Computed values

Compound, Symmetry, Method, Result
Ti4C3Sb, P63/mmc, r²SCAN, unscreened free-carrier plasma energy ħω_p 4.17 eV; minimum unscreened plasma energy over polarizations 2.93 eV; lowest-energy plasmon 20.96 eV; −ε_1/ε_2 at 633 nm 0.08; solar-weighted absorptance of an optically thick sample 43 %; fraction of daylight transmitted by a 10-nm-thick film 30 %
UIr3B2, P6/mmm, r²SCAN, unscreened free-carrier plasma energy ħω_p 3.85 eV; lowest-energy plasmon 17.54 eV; solar-weighted absorptance of an optically thick sample 40 %; fraction of daylight transmitted by a 10-nm-thick film 20 %; average interband ε₂ between 800 and 2500 nm 44
Ti2Ni9Pd, P4/mmm, r²SCAN, unscreened free-carrier plasma energy ħω_p 3.41 eV; minimum unscreened plasma energy over polarizations 1.99 eV; lowest-energy plasmon 10.76 eV; −ε_1/ε_2 at 633 nm 0.11; solar-weighted absorptance of an optically thick sample 34 %; fraction of daylight transmitted by a 10-nm-thick film 13 %
Sc3Rh5, Cmmm, r²SCAN, unscreened free-carrier plasma energy ħω_p 4.31 eV; minimum unscreened plasma energy over polarizations 3.90 eV; lowest-energy plasmon 10.18 eV; −ε_1/ε_2 at 633 nm 0.08; solar-weighted absorptance of an optically thick sample 39 %; fraction of daylight transmitted by a 10-nm-thick film 26 %
LaScNi2, Amm2, r²SCAN, unscreened free-carrier plasma energy ħω_p 3.75 eV; minimum unscreened plasma energy over polarizations 2.81 eV; lowest-energy plasmon 12.04 eV; solar-weighted absorptance of an optically thick sample 42 %; fraction of daylight transmitted by a 10-nm-thick film 22 %; energy width ΔE of the hyperbolic window 0.00 eV
PrNi2Sb2, I4/mmm, r²SCAN, unscreened free-carrier plasma energy ħω_p 4.40 eV; minimum unscreened plasma energy over polarizations 4.19 eV; lowest-energy plasmon 15.33 eV; −ε_1/ε_2 at 633 nm 0.03; solar-weighted absorptance of an optically thick sample 46 %; fraction of daylight transmitted by a 10-nm-thick film 32 %
Zr8Co2C, C2/m, r²SCAN, unscreened free-carrier plasma energy ħω_p 2.74 eV; minimum unscreened plasma energy over polarizations 1.79 eV; lowest-energy plasmon 16.72 eV; −ε_1/ε_2 at 633 nm 0.04; solar-weighted absorptance of an optically thick sample 41 %; fraction of daylight transmitted by a 10-nm-thick film 22 %
La2InSi2, Pbam, r²SCAN, unscreened free-carrier plasma energy ħω_p 2.55 eV; minimum unscreened plasma energy over polarizations 1.75 eV; lowest-energy plasmon 13.53 eV; solar-weighted absorptance of an optically thick sample 44 %; fraction of daylight transmitted by a 10-nm-thick film 21 %; energy width ΔE of the hyperbolic window 0.00 eV
MgPd4Bi, C2/m, r²SCAN, unscreened free-carrier plasma energy ħω_p 5.36 eV; minimum unscreened plasma energy over polarizations 4.80 eV; lowest-energy plasmon 12.66 eV; −ε_1/ε_2 at 633 nm 0.49; solar-weighted absorptance of an optically thick sample 34 %; fraction of daylight transmitted by a 10-nm-thick film 30 %
RhPt3Ge4, Pm, r²SCAN, unscreened free-carrier plasma energy ħω_p 3.94 eV; minimum unscreened plasma energy over polarizations 3.52 eV; lowest-energy plasmon 19.13 eV; solar-weighted absorptance of an optically thick sample 49 %; fraction of daylight transmitted by a 10-nm-thick film 21 %; energy width ΔE of the hyperbolic window 0.00 eV
La3Mg2Al, P-3m1, r²SCAN, unscreened free-carrier plasma energy ħω_p 3.00 eV; lowest-energy plasmon 4.95 eV; transparency bandwidth above the plasmon resonance 0.00 eV; −ε_1/ε_2 at 633 nm 0.12; solar-weighted absorptance of an optically thick sample 41 %; fraction of daylight transmitted by a 10-nm-thick film 21 %
VCoNiPt, Pmmm, r²SCAN, unscreened free-carrier plasma energy ħω_p 4.19 eV; minimum unscreened plasma energy over polarizations 4.04 eV; lowest-energy plasmon 22.60 eV; −ε_1/ε_2 at 633 nm 0.07; solar-weighted absorptance of an optically thick sample 34 %; fraction of daylight transmitted by a 10-nm-thick film 8 %